Relaxed structures from a DFT study of a free-standing (11-20) film of 6 cation layers cut from α (corundum, R-3c) Al2O3; indexed on a 4.8 × 4.8 × 13.0 Å cell, with 2 × (O replaced by NH) on each face per 36 Å² cell

They can include metastable forms, forms that only their symmetry keeps from distorting, and reference structures, such as a clean host or a free molecule. Many lattices were held, and may come from another functional. Learned potentials proposed many of the starting structures, and made any amorphous part.

A film (24 Al, 4 H, 4 N and 32 O atoms), relaxed in r2SCAN+rVV10:
64
Lattice="5.1177 0 0 0.7097 6.946 0 0 0 29.8" pbc="T T F"
H 0.805 0.756 7.044
H 3.765 2.689 6.987
N 3.567 2.612 7.982
O 3.153 5.403 8
N 0.814 0.856 8.057
Al 1.788 2.414 8.618
Al 4.228 4.289 8.768
Al 1.751 5.987 8.839
O 0.943 4.042 8.858
Al 4.289 1.121 8.999
O 5.077 6.303 9.596
O 2.697 1.644 9.991
O 5.231 1.776 10.445
O 3.682 4.11 10.56
O 2.392 6.215 10.595
Al 4.257 5.952 11.195
Al 1.544 1.03 11.298
Al 3.807 2.403 11.36
Al 2.049 4.547 11.455
O 3.379 0.636 12.088
O 2.023 2.823 12.07
O 5.624 5.186 12.198
O 3.074 5.217 12.819
O 0.824 0.668 12.977
O 4.579 2.798 12.997
Al 4.145 1.013 13.712
Al 1.258 2.432 13.708
Al 4.515 4.507 13.7
Al 1.632 5.936 13.735
O 1.181 4.145 14.424
O 4.968 6.26 14.437
O 2.712 1.735 14.634
O 5.284 1.73 15.166
O 3.738 4.151 15.363
O 2.407 6.266 15.376
Al 1.62 1.032 16.092
Al 3.851 2.452 16.088
Al 1.956 4.475 16.064
Al 4.191 5.903 16.1
O 3.416 0.667 16.802
O 2.054 2.796 16.822
O 5.631 5.193 16.981
O 3.082 5.225 17.602
O 0.855 0.642 17.73
O 4.617 2.828 17.712
Al 1.539 5.863 18.344
Al 4.189 1.061 18.439
Al 1.335 2.435 18.502
Al 4.449 4.459 18.604
O 1.196 4.195 19.205
O 5.024 6.3 19.24
O 2.765 1.688 19.355
O 5.299 1.821 19.809
O 3.629 4.107 20.203
Al 3.707 2.344 20.801
O 2.646 6.369 20.942
Al 1.838 4.424 20.96
Al 4.479 6.122 21.033
Al 1.091 1.051 21.182
N 2.065 2.609 21.743
N 4.43 0.853 21.818
O 5.554 5.007 21.8
H 4.232 0.776 22.813
H 2.073 2.709 22.756

A film (24 Al, 4 H, 4 N and 32 O atoms), relaxed in r2SCAN+rVV10:
64
Lattice="5.1177 0 0 0.7097 6.946 0 0 0 29.8" pbc="T T F"
H 3.79 2.692 7.02
H 0.831 0.758 7.077
N 3.592 2.615 8.014
O 3.178 5.407 8.033
N 0.839 0.859 8.09
Al 1.813 2.417 8.65
Al 4.253 4.292 8.799
O 0.968 4.045 8.892
Al 1.776 5.991 8.873
Al 4.314 1.124 9.031
O 5.103 6.307 9.629
O 2.722 1.648 10.023
O 5.257 1.78 10.476
O 3.708 4.113 10.591
O 2.418 6.219 10.628
Al 4.282 5.954 11.229
Al 1.569 1.034 11.331
Al 3.833 2.407 11.391
Al 2.075 4.549 11.487
O 3.404 0.64 12.117
O 2.05 2.826 12.104
O 0.533 5.187 12.23
O 3.102 5.218 12.851
O 0.847 0.673 13.008
O 4.608 2.799 13.03
Al 4.17 1.019 13.737
Al 1.287 2.44 13.746
Al 4.542 4.504 13.734
Al 1.656 5.937 13.762
O 1.209 4.152 14.465
O 4.988 6.266 14.458
O 2.735 1.735 14.664
O 0.184 1.73 15.206
O 3.771 4.146 15.398
O 2.419 6.284 15.396
Al 1.626 1.035 16.135
Al 3.858 2.435 16.119
Al 1.98 4.505 16.126
Al 4.208 5.925 16.101
O 3.423 0.669 16.833
O 2.076 2.795 16.85
O 5.649 5.215 17.021
O 3.092 5.237 17.562
O 0.855 0.676 17.823
O 4.651 2.762 17.788
Al 4.561 4.505 18.406
Al 4.18 1.026 18.493
Al 1.342 2.406 18.52
Al 1.686 5.926 18.571
O 1.212 4.12 19.163
O 5.026 6.293 19.223
O 2.769 1.662 19.352
O 3.733 4.206 19.968
O 0.376 1.834 20.259
O 2.352 6.179 20.307
Al 1.943 4.365 20.807
Al 2.066 1.132 20.923
Al 4.325 5.848 20.851
Al 4.406 3.002 21.122
O 3.302 0.271 21.845
N 2.65 2.871 21.78
N 5.406 4.526 21.764
H 2.492 2.798 22.78
H 5.573 4.697 22.751

A film (24 Al, 4 H, 4 N and 32 O atoms), relaxed in r2SCAN+rVV10:
64
Lattice="5.1177 0 0 0.7097 6.946 0 0 0 29.7" pbc="T T F"
H 5.038 2.8 7.002
H 3.003 4.695 7.031
O 0.732 0.273 7.938
N 5.196 2.872 8.003
N 2.835 4.526 8.019
Al 1.835 3.002 8.662
Al 4.612 1.132 8.86
Al 1.756 5.849 8.931
Al 4.491 4.367 8.976
O 2.922 1.834 9.525
O 4.9 6.181 9.475
O 1.163 4.208 9.815
O 0.2 1.665 10.429
O 3.761 4.121 10.62
O 2.457 6.294 10.559
Al 4.234 5.927 11.212
Al 1.613 1.029 11.285
Al 3.892 2.408 11.264
Al 1.992 4.507 11.376
O 3.405 0.677 11.958
O 2.084 2.764 11.994
O 5.641 5.238 12.22
O 3.08 5.217 12.761
O 0.853 0.673 12.945
O 4.629 2.796 12.933
Al 4.177 1.034 13.646
Al 1.295 2.436 13.662
Al 4.53 4.506 13.655
Al 1.637 5.931 13.68
O 1.206 4.146 14.386
O 4.963 6.284 14.383
O 2.741 1.736 14.574
O 0.182 1.736 15.126
O 3.765 4.146 15.314
O 2.405 6.284 15.317
Al 3.854 2.436 16.038
Al 1.972 4.506 16.045
Al 4.197 5.931 16.02
Al 1.618 1.034 16.054
O 3.412 0.673 16.755
O 2.071 2.796 16.767
O 5.639 5.217 16.939
O 3.083 5.238 17.48
O 0.847 0.677 17.742
O 4.644 2.764 17.707
Al 4.552 4.507 18.323
Al 4.172 1.029 18.415
Al 1.334 2.407 18.436
Al 1.676 5.927 18.488
O 1.203 4.121 19.08
O 5.017 6.294 19.141
O 2.76 1.665 19.271
O 3.723 4.208 19.886
O 0.364 1.834 20.175
O 2.342 6.18 20.225
Al 1.933 4.366 20.724
Al 2.055 1.132 20.84
Al 4.316 5.848 20.769
Al 4.395 3.002 21.039
N 2.638 2.871 21.697
N 5.396 4.526 21.681
O 3.292 0.272 21.762
H 2.481 2.8 22.698
H 5.564 4.695 22.669
